{"formula": "K2TiCl4F", "sg": "No. 123", "xc": "r2SCAN+U+rVV10", "Neel temperature [K]": 2.5, "mean field temperature [K]": 3.6, "Curie Weiss temperature [K]": -3.6, "magnon bandwidth [meV]": 1.8, "fastest magnon speed [km/s]": 1.3, "slowest magnon speed [km/s]": 0.50}
{"formula": "barium chromium zirconium oxide Ba3Cr2ZrO9", "sg": "No. 5", "xc": "r2SCAN+U", "Neel temperature [K]": 60, "mean field temperature [K]": 116, "Curie Weiss temperature [K]": 23, "magnon bandwidth [meV]": 52, "fastest magnon speed [km/s]": 9.5, "slowest magnon speed [km/s]": 3.3}